compound  space group  case  functional  lowest zone-center optical phonon frequency (negative if imaginary) [cm⁻¹]
CaCd2AsBi  P3m1  -  PET-OMAD-S (machine-learned potential)  46.90
Ca2SnZrO6  Fm-3m  at 10 GPa  PET-MAD-S 1.6+D3(BJ) (machine-learned potential)  -265.5
Sc2YAlO6  P-6m2  -  DFT-PBEsol  -186.0
gold(I) chloride  P6_3mc  -  PBE+D3  -71.25
PbBi2Te4  -  sheet  DFT-PBEsol  25.65
TiHfSi  P6_3/mmc  -  PET-MAD-S 1.6 (machine-learned potential)  117.6
K2NaInAs2  Ibam  -  DFT-PBE  65.58
L10 TiGa  P4/mmm  under biaxial strain of +0.8% in the (001) plane  DFT-PBEsol  199.7